Calculated properties

[optB88-vdW] Mg2HfZn3, (101) film, about 12 Å thick ({310} on the underlying cubic axes), with Li for the outermost Mg: vacuum work function = 3.09 eV
[r²SCAN] Ge2Sn3SiC6 [P1, triclinic]: electronic DOS in a window of about ±0.4 eV centered on the Fermi energy = 0.063 states/eV per atom
[TASK] Gd2Te3 [Pnma], (100) surface, 11.9 Å film: net spin moment = 2.80 μB/atom
[r²SCAN+SOC] InAg3Au(11-20) surface [R3m, rhombohedral], 10.4 Å thick: electronic DOS in a window of about ±0.2 eV centered on the Fermi energy = 0.355 states/eV per atom